Simulation summary

YbRuSe3 (space group No. 62) / SevenNet-0 (machine-learned potential) (remark: doubtful: it relaxed to a cell whose proportions differ from the given one's by over 8%) / lowest zone-center optical phonon frequency (negative if imaginary): 41.21 cm⁻¹
LiOsSb2O6 (space group R3) / SevenNet-0 (machine-learned potential) / lowest zone-center optical phonon frequency (negative if imaginary): 74.11 cm⁻¹
Cu2FeGaSe4 (space group No. 121) / MACE-MPA-0 (machine-learned potential) / lowest zone-center optical phonon frequency (negative if imaginary): 71.42 cm⁻¹
Pd5Ni (space group No. 12) / PET-OMat-S (machine-learned potential) / lowest zone-center optical phonon frequency (negative if imaginary): 88.08 cm⁻¹
Mg4IrNiIn2 (space group No. 187) / MACE-MPA-0 (machine-learned potential) / lowest zone-center optical phonon frequency (negative if imaginary): 57.47 cm⁻¹
infinite-layer GdNiO2 / HSE06 / lowest zone-center optical phonon frequency (negative if imaginary): -205.5 cm⁻¹
Ru9Ni (space group No. 187) / GFN1-xTB (tight binding) / lowest zone-center optical phonon frequency (negative if imaginary): 31.70 cm⁻¹
Ba2Au3Sn4As (space group No. 115) / GGA-PBEsol / lowest zone-center optical phonon frequency (negative if imaginary): 36.07 cm⁻¹
MoSiC2 (space group No. 115), at 5 GPa / LDA / lowest zone-center optical phonon frequency (negative if imaginary): 197.9 cm⁻¹
ordered Mg0.2Cd0.8S0.4Se0.6 (space group No. 160) / PET-OMat-S (machine-learned potential) / lowest zone-center optical phonon frequency (negative if imaginary): 25.82 cm⁻¹
AlYZn2 (space group No. 225) / r²SCAN / lowest zone-center optical phonon frequency (negative if imaginary): 134.1 cm⁻¹
Ti5Al2C2N (space group No. 166) / PET-OMat-S (machine-learned potential) / lowest zone-center optical phonon frequency (negative if imaginary): 84.89 cm⁻¹
Rh5Ni (space group No. 164) / SevenNet-l3i5 (machine-learned potential) / lowest zone-center optical phonon frequency (negative if imaginary): 57.31 cm⁻¹
Sr3Al2SnGe (space group No. 44) / PET-OMat-S (machine-learned potential) / lowest zone-center optical phonon frequency (negative if imaginary): 54.17 cm⁻¹
Ti2MnRh2CoAl2 (space group P-4m2) / PET-OMat-S (machine-learned potential) / lowest zone-center optical phonon frequency (negative if imaginary): 152.8 cm⁻¹
ZrRhAs (space group No. 129) / HSE06 / lowest zone-center optical phonon frequency (negative if imaginary): -61.23 cm⁻¹
PbTi2SnO6 (space group No. 38) / SevenNet-l3i5 (machine-learned potential) / lowest zone-center optical phonon frequency (negative if imaginary): 46.64 cm⁻¹
LiScNbCoCu2Al3 (space group Pm) / GGA-PBEsol / lowest zone-center optical phonon frequency (negative if imaginary): 112.3 cm⁻¹
ruthenium, -1.6% biaxial strain in the (0001) plane / r²SCAN / lowest zone-center optical phonon frequency (negative if imaginary): 197.7 cm⁻¹
ZrPo (space group P63/mmc) / rev-vdW-DF2 / lowest zone-center optical phonon frequency (negative if imaginary): 74.02 cm⁻¹
Au3BiO6 (space group Cmmm) / SevenNet-l3i5 (machine-learned potential) / lowest zone-center optical phonon frequency (negative if imaginary): -328.2 cm⁻¹
C12H4I4O2S4 (space group P-1), at 1.5 GPa / r2SCAN+D3(BJ) / lowest zone-center optical phonon frequency (negative if imaginary): 43.23 cm⁻¹
Ti4MoGa (space group No. 124) / GGA-PBEsol / lowest zone-center optical phonon frequency (negative if imaginary): -47.78 cm⁻¹
ZnAl2HfN4 (space group No. 6) / MACE-MPA-0+D3(BJ) (machine-learned potential) / lowest zone-center optical phonon frequency (negative if imaginary): 108.1 cm⁻¹